At the r2SCAN+rVV10 level, Sn(100) (I4_1/amd) on a Nb2Se3(10-1) (P2_1/m) substrate, lattice match 2 shows a work of separation of 0.511 J/m², a shortest distance across of 2.98 Å and a contact potential of -0.694 eV.

At the r2SCAN+rVV10 level, P63mc MgTe(10-10) on P63mc CdSe(11-20) shows a work of separation of 0.447 J/m², a shortest distance across of 2.56 Å and an interface dipole of 0.134 eV.